First-principles data

When Fe$_2$GaB$_2$ (iron gallium boride) (Pmmn) is calculated with r2SCAN, the net magnetic moment μ is 0.7 Bohr magnetons per atom.

When Mg$_2$Sn$_3$Se$_8$ (magnesium tin selenide) (P2/c) is calculated with r2SCAN+rVV10, the formation energy is -0.7 eV atom⁻¹.

We ran r2SCAN on Ti$_2$Au$_2$N (titanium gold nitride) (P-3m1) and found that its volume is 14 Å³ per atom.

When the (0001) surface plane of SrNi$_2$V$_2$O$_8$ (strontium nickel vanadium oxide) (R-3) is calculated with r2SCAN+U, the VBM depth below vacuum is 5.8 eV.

We ran r2SCAN on the (10-10) surface plane of Al$_4$W$_3$N$_8$ (aluminum tungsten nitride) (P6$_3$/mmc) and found that its surface formation energy is 2.0 J m-2.

When K3Cr2V2F13 (I4/mmm) is calculated with r2SCAN (remark: the magnetic order is undecided), the net magnetic moment μ is 0.0 Bohr magnetons per atom.

When the (100) surface of As2O5 (P41212) is calculated with r2SCAN+rVV10, the surface formation energy is 0.9 J m-2.

We ran r2SCAN+rVV10 on alpha-Al2S3 (P61) and found that its volume is 21 Å³ per atom.

When a Heusler Co$_2$HfGa(110) slab is calculated with r2SCAN, the adsorption energy of intact NH$_3$ (r²SCAN) is -1.25 eV.

When Ca$_2$YAgTe$_4$ (calcium yttrium silver telluride) (I4/mmm) is calculated with r2SCAN+rVV10, the volume is 30 Å³ per atom.

When intermetallic TaW$_3$ (Cmcm) is calculated with r2SCAN, the formation energy is -0.1 eV atom⁻¹.

When NiTi$_{13}$Ge$_2$O$_{32}$ (Immm) is calculated with r2SCAN+U, the bulk modulus B$_0$ is 236 GPa.

When Sc$_3$ZnN (scandium zinc nitride) (Pm-3m) is calculated with r2SCAN, the shear modulus G is 92 GPa and the elastic modulus is 217 GPa.

We ran r2SCAN+rVV10 on a CuGa$_2$AsTe$_2$(100) slab (I-4m2) and found that its surface formation energy is 0.7 J m-2.

We ran r2SCAN on CuV$_2$O$_5$ (copper vanadium oxide) (Pmmn) and found that its computed smallest direct band-gap energy E$_g$,dir is 0.71 eV.

When Dy$_{12}$Ti$_2$Si$_{10}$O$_{41}$ (C2/m) is calculated with r2SCAN, the density ρ is 5.69 g/cm3 and the E$_{hull}$ (compound itself excluded from the hull) is 41 meV per atom.

We ran r2SCAN on Mo$_2$Tc$_2$C$_3$ (molybdenum technetium carbide) (P-6m2) and found that its volume is 11 Å³ per atom.

When Ir5Si4 (R-3m) is calculated with r2SCAN, the density ρ is 14.33 g/cm3, the E$_{hull}$ (compound itself excluded from the hull) is 211 meV per atom, the crystal binding energy relative to isolated atoms is 6.52 eV atom⁻¹ and the density of states at the Fermi level is 0.81 per eV per atom.

We ran LDA on Pd$_7$Te$_2$ (palladium telluride) (R-3) and found that its computed E$_{gap}$ is 0.0 eV.

We ran r2SCAN on MgMoN2 (P-6m2) and found that its bulk modulus B$_0$ is 262 GPa.

When Ba2IrNbO6 (No. 225) is calculated with HSE06, the computed E$_{gap}$ is 3.0 eV.

When a BaAlGeN$_3$(100) slab (P2$_1$) is calculated with DD-RSH-CAM, as a correction to r2SCAN, the ionisation energy of the most stable surface (DD-RSH-CAM) is 4.08 eV and the depth of the DD-RSH-CAM conduction band minimum below the vacuum level is -0.56 eV.

When GdCd$_7$Zn$_8$AsTe$_7$Se$_8$ (R3m) is calculated with r2SCAN+rVV10, the volume is 28 Å³ per atom.

We ran r2SCAN on TiNi$_6$Pt$_4$ZnAl$_8$ (I4/mmm) and found that its net magnetic moment μ is 0.0 Bohr magnetons per atom.